Computed values

La2PdZnAs2O2 (P-4m2), tin incorporated on the arsenic sublattice, 1 out of 8
functional: PBEsol
substitution energy E_sub: 0.4 eV

BaGeOsO6 (P312)
functional: r2SCAN+rVV10
calculated E_gap: 0.3 eV

Ag7Cu2 (R-3), (0001) surface plane, 13.6 Å thin film
functional: r2SCAN
E_vac − E_F: 4.4 eV

La3RuIn (R3c), magnesium incorporated on the indium sublattice, 1 out of 6
functional: r2SCAN
density of states N(E) averaged over approximately E_F ± 0.4 eV: 0.765 states/eV per atom

Sc3Rh2, thin (0001)-oriented layer, film thickness ~11 Å
functional: HSE06
E_vac − E_F: 2.8 eV

ZnSiO3 (Ibam), tin incorporated on the silicon sublattice, 1 out of 8
functional: HSE06
calculated largest eigenvalue gap in the neighborhood of the Fermi level: 4.847 eV
calculated occupied-unoccupied gap: 4.847 eV

PbO2 (Pnnm), (001) surface plane, 8.5 Å thin film
functional: HSE06
electron affinity: 6.7 eV

HfAuIn (Cmcm), (001) surface, 6.8 Å film
functional: rev-vdW-DF2
E_vac − E_F: 4.0 eV

Sn2S3Te, neutral vacant sulfur site (site 1 of 2) in a sheet, cell size N_atoms = 36
functional: r2SCAN
vertical height h between the lowest and highest atoms: 3.992 Å
average outward breathing displacement of the defect's nearest neighbours: 0.156 Å
greatest distance moved by any host atom: 0.475 Å

HfPdCuGa (F-43m), (110) surface plane, 6.6 Å thin film
functional: LDA
E_vac − E_F: 4.2 eV

BeAg2SiTe4 (I-4), indium incorporated on the silicon sublattice, 1 out of 4
functional: HSE06
calculated largest eigenvalue gap in the neighborhood of the Fermi level: 1.531 eV
calculated occupied-unoccupied gap: 0.000 eV

GaAl4AsSb4 (R3m), (11-20) surface, 6.4 Å film
functional: HSE06
calculated E_gap: 0.6 eV

UO2 (Fm-3m)
functional: LDA
highest spin magnetic moment among all atomic sites: 1.751 Bohr magnetons
lab value: ordered moment = 1.8 μB (for U, neutron diffraction)

HfTiGe2O8 (P2)
functional: r2SCAN+D3(BJ)
calculated largest eigenvalue gap in the neighborhood of the Fermi level: 3.130 eV
calculated occupied-unoccupied gap: 3.130 eV

RuCo2PtAl4 (Cmmm), neutral platinum on the ruthenium site, 32-atom cell, chemical potentials of the pure elements
functional: HSE06
remark: doubtful: it includes the strain energy of another functional's geometry
formation energy E_f: -2.4 eV

AgIr2Cu21 (P2/m)
functional: HSE06
volume: 12 Å3/atom

Ti2NbIn (P4/mmm), (110) surface, 7.1 Å film
functional: r2SCAN
surface energy σ: 1.8 J/m^2

Y2SiGeO7 (P43)
functional: DD-RSH-CAM
calculated E_gap: 8.3 eV

RuRh2Pd (R-3m), (10-10) surface plane, 7.7 Å thin film
functional: HSE06
E_vac − E_F: 4.8 eV

HfS2, arsenic incorporated on the sulfur sublattice in a sheet, 1 out of 24
functional: r2SCAN
remark: doubtful
substitution energy E_sub: 3.2 eV

Ca2LuSbO6 (R-3)
functional: r2SCAN
volume: 13 Å3/atom

B19 MoRh (Pmma), (100) surface plane, 6.6 Å thin film
functional: HSE03
E_vac − E_F: 4.8 eV

Nb2WRuO8 (Cmmm)
functional: r2SCAN+rVV10
formation energy per atom: -2.3 eV atom⁻¹

Fe5Pt4Pd (P4/mmm), (101) surface plane, 10.6 Å thin film
functional: PBEsol
surface energy σ: 2.4 J/m^2

NaCl, (001) surface plane, 14.0 Å thin film
functional: HSE06@PBE
calculated minimum vertical band gap: 6.398 eV
lab value: bulk NaCl (Fm-3m): band gap = 8.75 eV

Ra2ZrO4 (I4/mmm)
functional: PBEsol
calculated largest eigenvalue gap in the neighborhood of the Fermi level: 2.920 eV
calculated occupied-unoccupied gap: 2.920 eV

TiTa2VSi8 (C2), neutral hydrogen interstitial, cell size N_atoms = 36
functional: LDA
density of states N(E) averaged over approximately E_F ± 0.4 eV: 0.441 states/eV per atom

Sc6Ag5Bi (Immm), neutral vacant silver site (site 3 of 3), cell size N_atoms = 24
functional: OFR2
density of states N(E) averaged over approximately E_F ± 0.4 eV: 1.000 states/eV per atom

Mo4Se6TeS (P1)
functional: r2SCAN+D3(BJ)
density of states N(E) averaged over approximately E_F ± 0.4 eV: 0.252 states/eV per atom
enthalpy of mixing ΔH_mix from the P-1 end members Mo2Se3Te and Mo2Se3S: 1.875 meV/atom

TiAu (P4/mmm), Ta substituting for Ti, 1 in 16
functional: PBEsol
density of states N(E) averaged over approximately E_F ± 0.4 eV: 1.149 states/eV per atom

Hf5S5Se3Te2 (Cm), sheet, 2 layers
functional: HSE06+D3
calculated minimum vertical band gap: 0.779 eV

HgPbO3 (R-3), (11-20) surface plane, 8.7 Å thin film
functional: MS1
ionization energy: 6.5 eV